Calculated properties

the reaction BHOC(CH3)(CHC(CH3)(O))* → acac* + BH* on Ir(100), acac: acetylacetonate / rev-vdW-DF2 / B–O distance in the transition state, breaking bond: 1.94 Å / ν‡ (magnitude of the imaginary frequency, fixed slab): 324 cm-1 / q_Bader(ads) at the TS: -0.35 e / ZPE(TS) − ZPE(reactant state): -0.06 eV